DFT results

r2SCAN gives cubic yttria a density of 5.021 g/cm³, a mean distance to the nearest neighbour of 2.251 Å, a lattice constant a of 10.61 Å and a mean distance from the Y site to its 6 nearest neighbours of 2.285 Å. When Y2O3 (Ia-3) is measured, the density is 5.01 g/cm³ (cubic, Mn2O3 type, X-ray cell dimensions) and a = 10.6 Å (bixbyite, phase in directionally solidified NiO-Y2O3 eutectic, X-ray diffraction).
EV93 gives alpha-MnMoO4-type chromium orthovanadate (P = 4.5 GPa) a net moment of 0.50 μB per atom.